Simulation summary

Crystal & Case & Method & Remark & Result \\
\hline
AbA BcB-stacked MoSe₂ bilayer at 0° twist & at -4% biaxial strain, sites lettered from the bottom, anions in capitals & LDA & not checked against measurements & interlayer spacing d (between the facing atomic planes) 3.140 Å; electrostatic potential difference (vacuum above minus vacuum below) -47.0 mV; in-plane rigid-layer mode frequency 18.3 1/cm; out-of-plane rigid-layer mode frequency 28.2 1/cm; VB splitting at K (top two bands) 52 meV; change in average atomic-site electrostatic potential from the bottom layer to the top layer -42.6 mV \\
Bernal-stacked bilayer BN in the parallel Ab Bc configuration & at -4% biaxial strain, sites lettered from the bottom, anions in capitals & LDA & not checked against measurements & interlayer spacing d (between the facing atomic planes) 3.223 Å; electrostatic potential difference (vacuum above minus vacuum below) 122.1 mV; in-plane rigid-layer mode frequency 35.0 1/cm; out-of-plane rigid-layer mode frequency 81.4 1/cm; change in average atomic-site electrostatic potential from the bottom layer to the top layer 119.0 mV \\
double-layer α-In₂Se₃ with an AcBbA lower layer (4-fold side up) and a BcCaB upper layer (4-fold side down) & under a vertical pressure of 4 GPa, sites lettered from the bottom, anions in capitals & optB86b-vdW & not checked against measurements; a layer's own planes slip at some shifts, so it may keep its form only by symmetry; sensitive to the choice of valence shells & interlayer spacing d (between the facing atomic planes) 2.565 Å \\
bilayer ZrSe₂ with parallel AbC AbC stacking & sites lettered from the bottom, anions in capitals & rev-vdW-DF2 & not checked against measurements; sensitive to the choice of valence shells & interlayer spacing d (between the facing atomic planes) 2.963 Å \\